## zinc-blende ZnS in F-43m, +1% uniaxial strain along [111], other dimensions held
DFT-PBEsol results
E_strained − E_unstrained: 0.693 meV atom⁻¹
uniaxial normal stress (compression negative): 1.418 GPa

## K3AuO in Pm-3m, -1.5% biaxial strain in the (001) plane
MACE-MPA-0+D3(BJ) (machine-learned potential) results
E_strained − E_unstrained: 2.258 meV atom⁻¹
mean biaxial stress (tension positive): -0.901 GPa

## Al₂InN₃ in I4̄m2, no. 119, -4.5% biaxial (001) strain at constant perpendicular cell length
PET-OMat-S (machine-learned potential) results
E_strained − E_unstrained: 62.12 meV atom⁻¹
mean biaxial stress (tension positive): -19.86 GPa

## platinum (Pt) in Fm3̄m, no. 225, applied [110]–[001] shear of +3.6%
MEAM (force field) results
E_strained − E_unstrained: 4.731 meV atom⁻¹
σ_shear: 2.804 GPa

## Zn₂STe in P3m1, no. 156, +3% (0001) biaxial strain
DFT-PBE results
E_strained − E_unstrained: 13.05 meV atom⁻¹
mean biaxial stress (tension positive): 2.914 GPa

## zinc-blende InP in F-43m, -2% biaxial strain in the (110) plane
GFN1-xTB (tight binding) results
E_strained − E_unstrained: 7.465 meV atom⁻¹
mean biaxial stress (tension positive): -2.255 GPa

## rocksalt barium monoselenide in Fm3̄m, no. 225, under uniaxial strain of -0.5% in the [110] direction
PET-MAD-S 1.6 (machine-learned potential) results
E_strained − E_unstrained: 0.137 meV atom⁻¹
uniaxial normal stress (compression negative): -0.256 GPa

## rocksalt lead monoselenide, +2.25% (001) biaxial strain
DFT-PBEsol results
E_strained − E_unstrained: 11.98 meV atom⁻¹
mean biaxial stress (tension positive): 2.856 GPa

## fluorite-type barium difluoride, under uniaxial strain of +1.5% in the [110] direction
DFT-PBE results
E_strained − E_unstrained: 1.081 meV atom⁻¹
uniaxial normal stress (compression negative): 1.142 GPa

## AuHf₂ in I4/mmm, no. 139, +2.4% biaxial (001) strain at constant perpendicular cell length
PET-OMAD-S (machine-learned potential) results
E_strained − E_unstrained: 17.76 meV atom⁻¹
mean biaxial stress (tension positive): 5.722 GPa

## hcp metallic silver in P6₃/mmc, no. 194, -0.5% (0001) biaxial strain
DFT-PBEsol results
remark: doubtful
E_strained − E_unstrained: 0.586 meV atom⁻¹

## wurtzite gallium mononitride in P6₃mc, no. 186, -3% (0001) biaxial strain
DFT-PBE results
E_strained − E_unstrained: 30.31 meV atom⁻¹
mean biaxial stress (tension positive): -13.49 GPa

## fluorite-type niobium dihydride, +2.4% uniaxial deformation along [001], cell otherwise fixed
PET-OMat-S (machine-learned potential) results
E_strained − E_unstrained: 3.743 meV atom⁻¹
uniaxial normal stress (compression negative): 6.150 GPa

## rocksalt lithium iodide, +1.5% (001) biaxial strain
CHGNet 0.3.0+D3(BJ) (machine-learned potential) results
E_strained − E_unstrained: 1.160 meV atom⁻¹
mean biaxial stress (tension positive): 0.456 GPa

## marcasite-type ruthenium diarsenide in Pnnm, no. 58, -2.25% (100) biaxial strain
PET-OMat-S (machine-learned potential) results
E_strained − E_unstrained: 11.80 meV atom⁻¹
mean biaxial stress (tension positive): -5.278 GPa

## GaBP₂ in P4̄m2, no. 115, +1% (001) biaxial strain
AM05 results
E_strained − E_unstrained: 2.064 meV atom⁻¹
mean biaxial stress (tension positive): 2.152 GPa

## rocksalt lanthanum monophosphide, under uniaxial strain of -1.5% in the [001] direction
MACE-MPA-0 (machine-learned potential) results
E_strained − E_unstrained: 2.895 meV atom⁻¹
uniaxial normal stress (compression negative): -2.272 GPa

## orthorhombic iron diselenide, -1.2% (100) biaxial strain
DFT-PBEsol results
E_strained − E_unstrained: 4.500 meV atom⁻¹
mean biaxial stress (tension positive): -3.736 GPa

## zincblende beryllium monosulfide, under uniaxial strain of -1.5% in the [111] direction
MS2 results
E_strained − E_unstrained: 2.211 meV atom⁻¹
uniaxial normal stress (compression negative): -3.239 GPa

## hexagonal Na3P in P63/mmc, +2% biaxial strain in the (0001) plane, other dimensions held
DFT-PBEsol results
E_strained − E_unstrained: 2.580 meV atom⁻¹
mean biaxial stress (tension positive): 1.345 GPa

## MgO in Fm-3m, -1% biaxial strain in the (001) plane
vdW-DF-cx results
E_strained − E_unstrained: 1.899 meV atom⁻¹
mean biaxial stress (tension positive): -3.386 GPa

## SnGeO₄ in I4̄m2, no. 119, -4.5% biaxial (100) strain at constant perpendicular cell length
PET-OMAD-S+D3(BJ) (machine-learned potential) results
E_strained − E_unstrained: 66.92 meV atom⁻¹
mean biaxial stress (tension positive): -22.09 GPa

## hcp rhenium, +1.5% (101̄0) biaxial strain
EAM (force field) results
E_strained − E_unstrained: 13.11 meV atom⁻¹
mean biaxial stress (tension positive): 9.399 GPa

## tetragonal PbTiO3 in P4mm, -1.6% biaxial strain in the (001) plane
DFT (LDA) results
E_strained − E_unstrained: 3.485 meV atom⁻¹
mean biaxial stress (tension positive): -2.634 GPa

## GaSrSiH in P3m1, no. 156, -1% (0001) biaxial strain
r2SCAN+D3(BJ) results
E_strained − E_unstrained: 2.471 meV atom⁻¹
mean biaxial stress (tension positive): -1.919 GPa

## SrAlSiH in P3m1, -2.25% biaxial strain in the (0001) plane
PET-OMat-S (machine-learned potential) results
E_strained − E_unstrained: 9.842 meV atom⁻¹
mean biaxial stress (tension positive): -3.802 GPa

## c-boron nitride, +0.5% (001) biaxial strain
PBE+D3(BJ) results
E_strained − E_unstrained: 0.728 meV atom⁻¹
mean biaxial stress (tension positive): 4.387 GPa

## fcc Ir in Fm-3m, +4.5% shear strain between [001] and [110]
MEAM (force field) results
E_strained − E_unstrained: 24.15 meV atom⁻¹
σ_shear: 12.15 GPa

## T2-Al₂MgC₂ in P3̄m1, no. 164, under uniaxial strain of -2% in the [112̄0] direction
PET-OMat-S (machine-learned potential) results
E_strained − E_unstrained: 3.353 meV atom⁻¹
uniaxial normal stress (compression negative): -4.957 GPa

## zincblende aluminium arsenide, +2% (111) biaxial strain
PET-MAD-S 1.6+D3(BJ) (machine-learned potential) results
E_strained − E_unstrained: 8.841 meV atom⁻¹
mean biaxial stress (tension positive): 3.023 GPa

## K4ZnAs2 in R-3m, +2% biaxial strain in the (0001) plane
DFT-PBEsol results
E_strained − E_unstrained: 2.945 meV atom⁻¹
mean biaxial stress (tension positive): 0.681 GPa

## Zn₂SSe in P3m1, no. 156, -0.5% (0001) biaxial strain
MACE-MPA-0 (machine-learned potential) results
E_strained − E_unstrained: 0.454 meV atom⁻¹
mean biaxial stress (tension positive): -0.666 GPa